Calculated properties

HSE06 run on Sr2MgH2S2 (I4/mmm) finished: net magnetization = 0.00 μB/atom